Calculated properties

crystal, symmetry, case, theory, remark, result
"Br–Re pair (neutral atoms, isolated)", -, "lowest state found, V(r)/(Z_1Z_2e²/4πε_0r)", scalar-relativistic r2SCAN, not checked against measurements, interatomic screening function at 0.35 Å separation 0.0829; interatomic screening function at 0.4 Å separation 0.0648; interatomic screening function at 0.45 Å separation 0.0515; interatomic screening function at 0.5 Å separation 0.0409; interatomic screening function at 0.6 Å separation 0.0257; interatomic screening function at 0.7 Å separation 0.0168
4H-SiC, -, Moᵢ, DD-RSH-CAM, a lower state may be missing; less sure for a partly filled d or f shell; this method missed its lab check, (2+/3+) thermodynamic transition level above the valence band edge 0.48 eV; (2+/3+) thermodynamic transition level below the conduction band edge 2.86 eV; (1+/2+) thermodynamic transition level above the valence band edge 1.01 eV; (1+/2+) thermodynamic transition level below the conduction band edge 2.33 eV; (0/1+) thermodynamic transition level above the valence band edge 2.03 eV; (0/1+) thermodynamic transition level below the conduction band edge 1.31 eV
GaAs, "F4̄3m, #216", "ordered alloy with P on 1 of 8 As sites, charge-neutral Ga₈As₇P cell with F4̄3m symmetry, under [111] uniaxial tensile stress, remaining stresses zero", DFT (PBEsol), not checked against measurements; earlier instabilities weren't tested, "theoretical tensile strength, taken at the first true-stress peak 13.1 GPa; engineering strain corresponding to the ideal tensile strength 15.9 %; Δσ_ideal/σ_ideal(pure host) 2.1 %"
amorphous oxide with a metal composition of In:Ga:Zn = 5:1:3, -, "Zn atom (bonded to 5 O at 1.99 to 2.14 Å), quenched, defect-free, sample ID 3", DFT (r2SCAN), such values missed their lab check; a learned potential made the glass, QCC C_Q for Zn-67 16.8 MHz; ηQ 0.36
surface site with coordination number 5 on α-AlF₃(011̄2), -, "ligand transfer F* + Sn(acac)2 → acac* + SnF(acac), which hands acac to a top Al atom (originally bonded to 5 F), 1.92 nm² supercell", r2SCAN+rVV10, not checked against measurements, "ΔE_rxn (separated reactants → separated products) -1.49 eV; reaction energy from the separated reactants to the adsorbed products, before desorption -2.62 eV; desorption energy of the volatile product 1.13 eV"
inward diffusion of B at the Si-terminated C54-TiSi2(111) surface, -, "axes a < b < c, 1.5 B atoms/nm², from its most stable site up to 2.15 Å deep to that 2.15 to 4.3 Å deep", BEEF-vdW on rescaled rev-vdW-DF2 geometries, not checked against measurements; the clean surface is partly reconstructed, overall energy barrier without zero-point correction 1.46 eV
Al(CH₃)₃ on F/Mo(110) at an F precoverage of 7.1 atoms/nm², -, supercell area of 1.12 nm², rev-vdW-DF2, "this method missed its lab check on clean surfaces; the layer rearranges into a higher form than its reference, and a lower one may exist", energy of adsorption (negative = exothermic) -1.46 eV
a free-standing (100) film of 6 cation layers cut from antipolar orthorhombic (Pbca) Hf0.5Zr0.5O2, -, "indexed on a 10.0 × 5.2 × 5.1 Å cell, Hf and Zr in alternate planes, with 2 H2O taken up on each face per 27 Å² cell", HSE06 on r2SCAN+rVV10 geometries, this method missed its lab check; sensitive to the arrangement of H; the k-mesh can miss a band edge, ionization energy (IE) from the bulk VBM to the mean vacuum level of the two faces 8.14 eV
an O vacancy near the interface of amorphous Al2O3 on amorphous In3GaZn2O8, -, "0.4 Å into the amorphous Al2O3 from interface 2, at a site bonded to 2 Al + 2 Zn, Fermi level at the VBM of amorphous In3GaZn2O8, against O2 molecules", hybrid DFT (HSE06), one site in one model; not checked against measurements, formation energy (q = +1) 3.15 eV; formation energy (q = 0) 5.38 eV
c-CH₂CH₂CH₂CH₂CHCH/Ru(101̄5), -, -, r2SCAN+rVV10//rev-vdW-DF2, the same calculation in rev-vdW-DF2 missed its lab check, energy of adsorption (negative = exothermic) -2.20 eV; ΔEf [CH₄(g)/H₂(g) reference] 3.72 eV
heterostructure of monolayer BN on polar monolayer CuInP₂Se₆, -, "√7×√7 on 1×1, 19° twist, polar layer lattice-matched by strain, its polarization P directed toward BN, contact at its Cu-side surface", rev-vdW-DF2, not checked against measurements, absolute VBM position (referenced to the vacuum above) -5.623 eV; CBM energy referenced to the top-surface vacuum level -4.856 eV
B3 AlP, -, "Siᵢ, charge state +2, free-carrier scattering neglected", HSE06 (partly with r2SCAN force constants) + T-matrix and Boltzmann transport, "the same calculation in r2SCAN missed its lab check on dopants that give free carriers; the defect's scattering is probably a little low; rough, as an atom is too loosely held to be harmonic", "lattice thermal conductivity at 300 K for a defect concentration of 1 × 10¹⁷ cm⁻³ 104 W/(m K); lattice thermal conductivity κL (300 K, 1e18 defects/cm³) 101 W/(m K); κL at 300 K with 1 × 10¹⁹ defects/cm³ 83.1 W/(m K); lattice heat conductivity for 1 × 10²⁰ defects per cubic centimetre at 300 K 38.8 W/(m K); phononic thermal conductivity at 300 K with 1 × 10²¹ defects per cubic centimetre 11.0 W/(m K)"